Calculated properties

Within PET-OMat-S (machine-learned potential), K2SCl4I2 [I4/mmm] is found to have a lowest zone-centre optic mode frequency (negative when imaginary) of -41.48 cm⁻¹.